{"formula": "silicon (100)-(2×1) with a single fluorine on each dimer atom", "case": "etch step (*Si)2GeF2 + F(g) → Ge-F-Si, with the radical bridging the two atoms whose bond has parted (F• breaking the Ge-Si back bond, from the Ge side; once the site has reacted with 1 F2; Ge in place of the reacting Si atom), 1.18 nm^2 surface supercell", "xc": "rev-vdW-DF2//r2SCAN+rVV10", "remark": "not checked against measurements; its electronic state is in doubt; other bonds change too", "reaction energy (from the separated reactants to the product) [eV]": -2.92}
{"formula": "amorphous In-Ga-Zn-O (In:Ga:Zn = 5:1:3)", "case": "In atom (bonded to 6 O; 3.05 Å from the defect) at interstitial H (charge +1; as a hydroxyl; nearest metals In at 2.5 Å, In at 2.5 Å, In at 3.0 Å, In at 3.0 Å and In at 3.0 Å)", "xc": "HSE06 on r2SCAN geometries", "remark": "such values missed their lab check, which had only other elements; a learned potential made the glass", "quadrupole coupling C_Q of ¹¹⁵In [MHz]": -219}
{"formula": "amorphous InZnO_x (In/Zn = 1/1)", "case": "In atom (bonded to 6 O; 2.70 Å from the defect) at an O vacancy (charge +2; the missing O was bonded to 2 In and 2 Zn; nearest metals Zn at 2.3 Å, In at 2.5 Å, In at 2.7 Å, Zn at 3.1 Å and Zn at 3.2 Å)", "xc": "r²SCAN", "remark": "such values missed their lab check, which had only other elements; a learned potential made the glass", "quadrupole coupling C_Q of ¹¹⁵In [MHz]": 232, "field-gradient asymmetry η": 0.66}
{"formula": "gaseous Mn(CO)5", "case": "name: pentacarbonylmanganese", "xc": "ωB97X-D3(BJ)", "zero-point energy [eV]": 1.160}
{"formula": "reaction TiCl(NH2)2(g) + e⁻ → Ti(NH2)2⁻(g) + Cl(g)", "xc": "CCSD(T)//ωB97X-D3(BJ)", "remark": "not checked against measurements; spin-contaminated", "thermochemical threshold energy at 0 K [eV]": 4.62}
{"formula": "gas-phase dissociative electron attachment e⁻ + NMe2Pr → (CH3)2NCHCH2CH3⁻ + H", "case": "parent molecule: N,N-dimethylpropylamine", "xc": "CCSD(T)//ωB97X-D3(BJ)", "remark": "not checked against measurements", "thermochemical threshold energy at 0 K [eV]": 4.06}
{"formula": "gas-phase dissociative electron attachment e⁻ + ZnH(SiMe3) → ZnH + SiMe3⁻", "xc": "B2GP-PLYP-D3(BJ)//ωB97X-D3(BJ)", "remark": "not checked against measurements", "thermochemical threshold energy at 0 K [eV]": 2.08}
{"formula": "scandium–arsenic neutral-atom pair in isolation", "case": "lowest-energy state found, zero impact parameter, as a function of c.m. collision energy", "xc": "scalar-relativistic Hartree-Fock", "remark": "not checked against measurements", "distance of closest approach (at 1 eV) [Å]": 2.127, "distance of closest approach (at 3 eV) [Å]": 1.907, "distance of closest approach (at 10 eV) [Å]": 1.617, "distance of closest approach (at 30 eV) [Å]": 1.336, "distance of closest approach (at 100 eV) [Å]": 1.037, "distance of closest approach (at 300 eV) [Å]": 0.773}
{"formula": "NH3* dissociation into NH2* and H* on the Si-terminated C49-TiSi2(021) surface (a < c < b)", "xc": "RPBE//rev-vdW-DF2", "remark": "not checked against measurements", "reaction energy (each species adsorbed separately) [eV]": -0.88}
{"formula": "pristine AlN (10-10) facet", "case": "surface Al atom (bonded to 4 N, and to Al of the adsorbate; 1.0 Å below the adsorbate-free surface's top heavy atom) beside reacted AlMe2Cl (split into CH3AlCl (on Al and N) and CH3 (on Al)), coverage 1.08 × 10¹⁴ cm⁻²", "xc": "HSE06 ΔSCF on r2SCAN+rVV10 geometries", "remark": "its lab check passed, but had no case like this; its calibration, in a metal, may not carry over; other products may be lower", "core-level Al 2p3/2 binding energy (from the vacuum level of the adsorbate-free surface, calibrated to one measured line) [eV]": 77.58}
{"formula": "the Al adatom on Al-terminated C2/m CuAl(11-1)", "case": "top atoms shifted to the lowest form found in the cut's own cell, cell with β = 125°", "xc": "r²SCAN", "remark": "not checked against measurements; its lowest form is Al vacancy plus 2 × Al adatom; a lower form of the defect may exist; this form of the face wouldn't be stable in equilibrium; the path runs obliquely to this direction", "Vineyard attempt frequency (across [1-10]) [THz]": 160, "magnitude of the saddle's imaginary frequency (across [1-10]) [THz]": 2.6}
{"formula": "one Au atom on free-standing monolayer 1H-MoS2 with two neighbouring S vacancies in the upper face", "xc": "rev-vdW-DF2 on r2SCAN+rVV10 geometries", "remark": "the same calculation in r2SCAN+rVV10 missed its lab check", "binding energy (at its deepest site, against the free atom, positive if bound) [eV]": 3.02, "energy relative to the free atom (at the transition state for passing through) [eV]": 1.99, "energy relative to an adatom on the pristine sheet (at its deepest site) [eV]": -2.12, "energy relative to an adatom on the pristine sheet (at the transition state for passing through) [eV]": 2.89}
{"formula": "A15 Nb3Ir", "case": "r2SCAN-relaxed structure", "xc": "LAK", "product ρλ of resistivity and mean free path (constant mean free path) [×10⁻¹⁶ Ω m²]": 15.2}
{"formula": "clean CaO(100) slab", "case": "reaction Ca(acac)* + Hacac(g) → Ca(acac)2* + H* (on O) at a top Ca atom (originally bonded to 5 O), 1.37 nm^2 surface supercell", "xc": "rev-vdW-DF2//r2SCAN+rVV10", "remark": "not checked against measurements", "reaction energy of the ligand's uptake [eV]": -1.88}
{"formula": "amorphous InGaO_x (In/Ga = 3/1)", "case": "In atom (bonded to 6 O at 2.08 to 2.46 Å), defect-free quenched configuration #2", "xc": "LAK on r2SCAN geometries", "remark": "such values missed their lab check, which had only other elements; a learned potential made the glass", "quadrupole coupling C_Q of ¹¹⁵In [MHz]": -252}
{"formula": "8-formula-unit perovskite SrHfO3 cell containing 1 N and 1 F in place of O atoms", "case": "most stable configuration found, fully relaxed, P1 symmetry, pseudocubic a ≤ b ≤ c", "xc": "PBEsol on r2SCAN+rVV10 geometries", "remark": "this method missed its lab check", "optical permittivity along a": 4.42, "optical permittivity along b": 4.45, "optical permittivity along c": 4.49}